| Crystal | System | Method | Remark | Result |
|---|---|---|---|---|
| O interstitial defect in amorphous InGaZnO4 | at a site where it rests at charge 0 as a peroxide ion, with O bonded to Ga at 1.84 Å, In at 2.18 Å, and O bonded to Zn at 1.98 Å, Zn at 2.02 Å | DD-PBE0 | a learned potential made the glass; not checked against measurements, and a related check on crystals missed; a single hole may be bound too weakly; one site in one model | effective correlation energy U_eff -0.71 eV |
| Si dangling bond (three O back bonds) near the interface of SiO2 with the polar faces of 4H-SiC | 4.6 Å into the amorphous SiO2 from interface 1, the Si face, (0001), of 4H-SiC against SiO2 | HSE06 | one site in one model; this method missed its lab check | effective correlation energy U_eff at charge state 0 1.05 eV |